{"formula": "single Pt adatom on Cl-terminated Si(111) (one Cl per surface Si atom)", "xc": "rev-vdW-DF2", "remark": "the same calculation in r2SCAN+rVV10 missed its lab check on barriers; the adatom is metastable, as it's lower once it enters or rearranges the surface; it may sink or react before it hops; it lies within the top layers, so is no ordinary adatom; the saddle lies beneath the surface", "hopping diffusion barrier in the easiest direction [eV]": 0.341}
{"formula": "single aluminum atom on the (100) face of nickel", "xc": "RPBE", "remark": "the same calculation in r2SCAN+rVV10 missed its lab check on barriers", "hopping diffusion barrier in the easiest direction [eV]": 0.618, "barrier for exchange with a surface atom [eV]": 0.899}
{"formula": "single manganese atom on the (100) face of aluminum", "xc": "RPBE", "remark": "the same calculation in r2SCAN+rVV10 missed its lab check on barriers", "hopping diffusion barrier in the easiest direction [eV]": 0.854, "barrier for exchange with a surface atom [eV]": 0.147}
{"formula": "single sodium atom on the (111) face of platinum", "xc": "r²SCAN+rVV10", "remark": "this method missed its lab check on barriers; the program warned about an electronic state", "hopping diffusion barrier in the easiest direction [eV]": 0.027}
{"formula": "single gallium atom on the (100) face of tungsten", "xc": "r²SCAN+rVV10", "remark": "this method missed its lab check on barriers; the slab's magnetism may be an artefact", "hopping diffusion barrier in the easiest direction [eV]": 1.302, "hopping diffusion barrier in the second easiest direction [eV]": 1.614, "barrier for exchange with a surface atom [eV]": 2.067}
{"formula": "isolated Mn_ad on Ru(0001) (biaxial tension, ε = 1.5%)", "xc": "r²SCAN+rVV10", "remark": "not checked against measurements", "hopping diffusion barrier in the easiest direction [eV]": 0.178}
{"formula": "lone Fe ad-atom directly on TiC(100), with no layer in between", "xc": "r²SCAN+rVV10", "remark": "this method missed its lab check on barriers", "hopping diffusion barrier in the easiest direction [eV]": 0.190}
{"formula": "a single Pd adatom on Au(100)", "xc": "RPBE", "remark": "the same calculation in r2SCAN+rVV10 missed its lab check on barriers", "hopping diffusion barrier in the easiest direction [eV]": 0.783, "barrier for exchange with a surface atom [eV]": 0.271}
{"formula": "a single Ti adatom on bare ZrN(100)", "xc": "r²SCAN+rVV10", "remark": "this method missed its lab check on barriers; the program warned about an electronic state", "hopping diffusion barrier in the easiest direction [eV]": 1.128}
{"formula": "single magnesium atom on the (111) face of rhodium", "xc": "DFT (PBEsol)", "remark": "the same calculation in r2SCAN+rVV10 missed its lab check on barriers", "hopping diffusion barrier in the easiest direction [eV]": 0.084}
{"formula": "a single Ti adatom on Ta(110) under 3% of biaxial tension", "xc": "r²SCAN+rVV10", "remark": "not checked against measurements; functionals disagree on its spin", "hopping diffusion barrier in the easiest direction [eV]": 0.272}
{"formula": "Co monomer on Mo(110) with a quarter of the first-layer atoms replaced by Pd", "xc": "RPBE", "remark": "not checked against measurements; functionals disagree on its spin; the added element's arrangement is assumed", "hopping diffusion barrier in the easiest direction [eV]": 0.813, "barrier for exchange with a surface atom [eV]": 0.650}
{"formula": "single Os adatom on 1L-MoTe2", "xc": "rev-vdW-DF2", "remark": "the same calculation in r2SCAN+rVV10 missed its lab check on barriers; the adatom is metastable, as it's lower once it enters or rearranges the surface", "hopping diffusion barrier in the easiest direction [eV]": 1.393}
{"formula": "a single Sn adatom on Ag(100)", "xc": "r²SCAN+rVV10", "remark": "this method missed its lab check on barriers", "hopping diffusion barrier in the easiest direction [eV]": 0.612, "barrier for exchange with a surface atom [eV]": 0.583}
{"formula": "isolated Co adatom on Cu(111) covered with 0.25 ML of O", "xc": "r²SCAN+rVV10", "remark": "not checked against measurements; the adatom is metastable, as it's lower once it enters or rearranges the surface; a lower route may have been missed; the added element's arrangement is assumed", "hopping diffusion barrier in the easiest direction [eV]": 0.793}
{"formula": "single indium atom on the (100) face of palladium", "xc": "DFT (PBEsol)", "remark": "the same calculation in r2SCAN+rVV10 missed its lab check on barriers", "hopping diffusion barrier in the easiest direction [eV]": 0.665, "barrier for exchange with a surface atom [eV]": 0.957}
{"formula": "a single Ir adatom on monolayer WS2 under 3% of biaxial tension", "xc": "DFT (PBEsol)", "remark": "the same calculation in r2SCAN+rVV10 missed its lab check on barriers", "hopping diffusion barrier in the easiest direction [eV]": 1.538}
{"formula": "a single Ni adatom on Ir(111) under 1.5% of biaxial compression", "xc": "RPBE", "remark": "not checked against measurements", "hopping diffusion barrier in the easiest direction [eV]": 0.194}
{"formula": "single sulfur atom on the (0001) face of titanium", "xc": "DFT (PBEsol)", "remark": "the same calculation in r2SCAN+rVV10 missed its lab check on barriers; the program warned about an electronic state", "hopping diffusion barrier in the easiest direction [eV]": 0.244}
{"formula": "lone Ge ad-atom directly on AlN(10-10), with no layer in between", "xc": "DFT (PBEsol)", "remark": "the same calculation in r2SCAN+rVV10 missed its lab check on barriers; assumes that the spin changes freely along the path", "hopping diffusion barrier in the easiest direction [eV]": 0.308, "hopping diffusion barrier in the second easiest direction [eV]": 1.759}